Computed values

| Crystal | Symmetry | Functional | Energy of mixing from Ga2AlAs2P and Ga2AlN2P in the I-4m2 structure [meV/atom] |
|---|---|---|---|
| monoclinic Ga4Al2As3NP2 | C2 | PBE | 53.81 |